C₁₇H₁₆ClN₂O₂P (P1̄, no. 2) by HSE06 => calculated band gap 3.7 eV
Ta₃Ru₄Zn (Pmmm, no. 47) by r²SCAN => field gradient Vzz (Zn) -1.68 ×10²¹ V/m², field gradient's asymmetry (Zn) 0.70, quadrupole coupling size (Zn) 4.96 MHz, highest NQR line (Zn) 1.38 MHz
Co₃PdSb₈ (P2/m, no. 10) by r²SCAN => electrons per atom (filled shells, Co 3d) 8.0, band centre from the Fermi level (filled shells, Co 3d) -1.63 eV, electrons per atom (filled shells, Pd 4d) 9.2, band centre from the Fermi level (filled shells, Pd 4d) -3.99 eV, electrons per atom (filled shells, Sb 5s) 1.7, band centre from the Fermi level (filled shells, Sb 5s) -9.34 eV
La₄CoMn₃O₁₂ (P1̄, no. 2) by r2SCAN+U => site moments (Co) 2.54 μB
Cs₃HSe₂O₈ phase III by r2SCAN shifted to the HSE06 gap => onset of direct absorption at 1 per μm 6.78 eV, calculated onset above band gap 0.71 eV, onset of direct absorption at 10 per μm 7.19 eV, direct absorption at 589 nm 0.00 per μm, efficiency of an ideal solar cell 0.5 μm thick by direct absorption 0.0 %
Tb₂SnI₂ (R3̄m, no. 166) by r2SCAN+rVV10 shifted to the HSE06 gap => refractive index at 589 nm (across c) 1.43, refractive index at 589 nm (along c) 3.26
TiTa₂Nb₅ (I4/mmm, no. 139) by r²SCAN => width of hyperbolic range 0.00 eV, mean interband ε2 from 800 to 2500 nm 30
Pd₇GaGe₂ (I4/mmm, no. 139) by r²SCAN => mean interband ε2 from 800 to 2500 nm 39
CsNaSnI₆ (P312, no. 149) by r2SCAN+rVV10 => field gradient Vzz (Cs) -4.11 ×10²¹ V/m², field gradient's asymmetry (Cs) 0.00, quadrupole coupling size (Cs) 0.341 MHz, highest NQR line (Cs) 0.073 MHz, field gradient Vzz (Na) 0.165 ×10²¹ V/m², field gradient's asymmetry (Na) 0.00
Sr₅Zn₂Bi (I4/mcm, no. 140) by r²SCAN => resistivity times mean free path along worst axis 54.2 ×10⁻¹⁶ Ω m², spin polarisation of current -15 %
C₁₃H₁₃NO₂ (P2₁, no. 4) by r2SCAN+rVV10 => elastic constant (C46) 1.2 GPa
Bi₃In₅S₁₂ (C2/m, no. 12) by r²SCAN => elastic constant (C44) 26.7 GPa, elastic constant (C55) 24.7 GPa, elastic constant (C66) 15.8 GPa, elastic constant (C15) -10.2 GPa, elastic constant (C25) -2.1 GPa, elastic constant (C35) 2.2 GPa
Ba3Ti2MoO9 (C2/m) by HSE06 => calculated least direct gap 0.78 eV
Tl₂CeNp₂S₆ (C2/m, no. 12), 237Np Mössbauer spectrum by r2SCAN+rVV10 => isomer shift against NpAl2 (Np) 13 mm/s
AlPaTiO₆ (P3̄1c, no. 163) by r²SCAN => energy of formation -3.5 eV per atom
CsKFe₂I₈ (C2/m, no. 12) by r2SCAN+U+rVV10 => electron density of states mass 6.0 m_e, effective density of conduction states at 300 K 3.7e+20 per cm³, distance to the next conduction band of its spin 0.00 eV, hole mass 1.3 m_e, hole density of states mass 2.7 m_e, effective density of valence states at 300 K 1.1e+20 per cm³
Sr2Cu2NpS5 (C2/m), 237Np Mössbauer spectrum by r²SCAN => isomer shift against NpAl2 (Np) 2 mm/s
Ba₂Y₂Mn₄O₁₁ (Cmmm, no. 65) by r2SCAN+U => electron mass (along c) 0.58 m_e, electron mass (along b) 3.5 m_e, electron mass (along a) 31 m_e
Pd₂PtAs (Cmcm, no. 63) by r²SCAN => electrons per atom (filled shells, Pd 4d) 9.2, band centre from the Fermi level (filled shells, Pd 4d) -3.06 eV, electrons per atom (filled shells, Pt 5d) 9.0, band centre from the Fermi level (filled shells, Pt 5d) -3.22 eV, electrons per atom (filled shells, As 4s) 1.6, band centre from the Fermi level (filled shells, As 4s) -12.57 eV
CuPd3Se6 (R3) by r²SCAN => elastic constant (C15) 5.6 GPa
BaMo3Se3 (P63/m) by r²SCAN => unscreened plasma energy of free electrons 2.60 eV, least unscreened plasma energy over polarisations 0.66 eV, lowest plasmon 1.18 eV, width of clear window above plasmon 0.00 eV, sunlight absorbed by an opaque piece 64 %, daylight through a 10 nm film 41 %
Hf₆Ga₂Al (P6̄2m, no. 189) by r²SCAN => reflectance (450 nm) 43 %, reflectance (550 nm) 57 %, reflectance (633 nm) 51 %, reflectance (650 nm) 52 %
BiCuOS (C222₁, no. 20) by r²SCAN => energy of formation -0.7 eV per atom
CeCl₃·7H₂O (P1̄, no. 2) by r2SCAN+rVV10 => mean Bader charge (Ce) 2.29 e, mean Bader charge (O) -1.25 e, mean Bader charge (H) 0.62 e, mean Bader charge (Cl) -0.75 e
Au₄GeBi₅ (C2/m, no. 12) by r2SCAN+rVV10 => nearest neighbours (Au–Ge) 2.63 Å, nearest neighbours (Au–Bi) 2.89 Å
Mg8RuIr2 (Immm) by r²SCAN => states at the Fermi level per eV per atom of its element (Ru 4d) 0.68, states at the Fermi level per eV per atom of its element (Ir 5d) 0.35
beta-Gd₂B₄O₉ by r²SCAN => electrons per atom (filled shells, O 2p) 4.9, band centre from the valence band top (filled shells, O 2p) -2.94 eV
chalcopyrite AgGaSe₂ (I4̄2d, no. 122) by r²SCAN => mean electron mass 0.11 electron masses
LiPaBr₅ (C2/c, no. 15) by r2SCAN+rVV10 => electrons per atom (filled shells, Pa 6d) 2.2, electrons per atom (filled shells, Pa 5f) 1.8, band centre from the valence band top (filled shells, Pa 5f) -1.22 eV, electrons per atom (filled shells, Br 4p) 5.3, band centre from the valence band top (filled shells, Br 4p) -3.27 eV
LaIn₂AlS₆ (C2/c, no. 15) by r2SCAN+rVV10 => nearest neighbours (Al–S) 2.22 Å, nearest neighbours (In–S) 2.43 Å, nearest neighbours (La–S) 2.89 Å
KMnCl₄ (C2/c, no. 15) by r2SCAN+U+rVV10 shifted to the HSE06 gap => calculated onset above band gap 0.04 eV, onset of direct absorption at 10 per μm 3.03 eV, direct absorption at 589 nm 0.00 per μm, efficiency of an ideal solar cell 0.5 μm thick by direct absorption 12.5 %
CsRbCeBr₆ (P3̄1c, no. 163) by r2SCAN+rVV10 => mean Bader charge (Cs) 0.87 e, mean Bader charge (Rb) 0.87 e, mean Bader charge (Ce) 2.06 e, mean Bader charge (Br) -0.63 e